DFT results

bare Cu2O(111), ordered monolayer of the amine C18H39N (R-NH2 → RNH2*, R = octadecyl); optB88-vdW on rev-vdW-DF2 geometries (remark: this kind of calculation missed its lab check; a non-stoichiometric surface may be more stable; at one density or more, not every molecule is bonded to the surface; at one density or more, includes a rearrangement of the surface); packing density with the lowest energy per molecule (out of 3.23 and 4.84) 3.23 molecules/nm²
clean W(110) single-crystal surface, ordered monolayer of the alkyne C8H6 (R-C≡CH → RCC* + ½ H2, R = phenyl); r2SCAN+rVV10 on rev-vdW-DF2 geometries (remark: this kind of calculation missed its lab check); packing density with the lowest energy per molecule (out of 3.54, 4.04 and 4.72) 3.54 molecules/nm²
bare monoclinic HfO$_{2}$(001) substrate, ordered monolayer of the amine C10H6F17N (R-NH2 → RNH2*, R = 1H,1H,2H,2H-perfluorodecyl); optB88-vdW on rev-vdW-DF2 geometries (remark: this kind of calculation missed its lab check; at one density or more, includes a rearrangement of the surface); packing density with the lowest energy per molecule (out of 1.9, 2.53 and 3.79) 2.53 molecules/nm²
clean Ru(0001) single-crystal surface, ordered monolayer of the carboxylic acid C9H18O2 (R-COOH → RCOO* + ½ H2, R = octyl); optB88-vdW on rev-vdW-DF2 geometries (remark: this kind of calculation missed its lab check); packing density with the lowest energy per molecule (out of 3.97, 4.54 and 5.29) 4.54 molecules/nm²
bare monoclinic ZrO$_{2}$($\bar{1}$11) substrate, ordered monolayer of the amine C4H11N (R-NH2 → RNH2*, R = butyl); BEEF-vdW on rev-vdW-DF2 geometries (remark: this kind of calculation missed its lab check); packing density with the lowest energy per molecule (out of 2.25 and 4.51) 2.25 molecules/nm²
clean Cu(111) single-crystal surface, ordered monolayer of the carboxylic acid C13H26O2 (R-COOH → RCOO* + ½ H2, R = dodecyl); rev-vdW-DF2 (remark: this kind of calculation missed its lab check); packing density with the lowest energy per molecule (out of 3.64, 4.55 and 5.21) 4.55 molecules/nm²
bare Mo(110), ordered monolayer of the carboxylic acid C13H26O2 (R-COOH → RCOO* + ½ H2, R = dodecyl); r2SCAN+rVV10 on rev-vdW-DF2 geometries (remark: this kind of calculation missed its lab check; at one density or more, a carboxylate has bent over, and binds through its carbon too); packing density with the lowest energy per molecule (out of 3.58, 4.09 and 4.77) 3.58 molecules/nm²
bare monoclinic WO$_{3}$(001) substrate, ordered monolayer of the thiol C18H38S (R-SH → RS* + H*, R = octadecyl, H* on a surface anion); rev-vdW-DF2 (remark: this kind of calculation missed its lab check; at one density or more, protons moved, so the layer isn't quite the equation's product); packing density with the lowest energy per molecule (out of 1.84 and 3.69) 3.69 molecules/nm²
hydroxylated α-quartz SiO$_{2}$(0001) (9.7 geminal silanols/nm²), ordered monolayer of the aminosilane C12H29NSi (O-H* + R-SiMe2(NMe2) → O-SiMe2R* + HNMe2, R = octyl); optB88-vdW on rev-vdW-DF2 geometries (remark: this kind of calculation missed its lab check); packing density with the lowest energy per molecule (out of 1.95, 2.44 and 3.25) 1.95 molecules/nm²
adsorbate-free α-Al$_{2}$O$_{3}$(0001), ordered monolayer of the sulfonic acid C10H5F17O3S (R-SO3H → RSO3* + H*, R = 1H,1H,2H,2H-perfluorodecyl, H* on a surface anion); optB88-vdW on rev-vdW-DF2 geometries (remark: this kind of calculation missed its lab check; at one density or more, a surface atom has sunk, which raises the work function, and another form may be as low); packing density with the lowest energy per molecule (out of 2.04, 2.56 and 3.41) 2.04 molecules/nm²
bare rutile SnO2(110), ordered monolayer of the phosphonic acid C18H39O3P (R-PO(OH)2 → RPO3H* + H*, R = octadecyl, H* on a surface anion); r2SCAN+rVV10 on rev-vdW-DF2 geometries (remark: this kind of calculation missed its lab check; sensitive to the slab's thickness; at one density or more, not every molecule is bonded to the surface; at one density or more, protons moved, so the layer isn't quite the equation's product; at one density or more, a proton has passed between the heads, so the equation gives their average form); packing density with the lowest energy per molecule (out of 2.33, 3.11 and 4.66) 2.33 molecules/nm²
clean (100) facet of TiN, ordered monolayer of the phosphonic acid C10H6F17O3P (R-PO(OH)2 → RPO3* + H2, R = 1H,1H,2H,2H-perfluorodecyl); r2SCAN+rVV10 on rev-vdW-DF2 geometries (remark: this kind of calculation missed its lab check); packing density with the lowest energy per molecule (out of 2.8, 3.2 and 3.74) 3.20 molecules/nm²
clean Ta(110) single-crystal surface, ordered monolayer of the phosphonic acid C6H7O3P (R-PO(OH)2 → RPO3H* + ½ H2, R = phenyl); r2SCAN+rVV10 on rev-vdW-DF2 geometries (remark: this kind of calculation missed its lab check; at one density or more, a proton has passed between the heads, so the equation gives their average form); packing density with the lowest energy per molecule (out of 3.72, 4.35 and 5.21) 3.72 molecules/nm²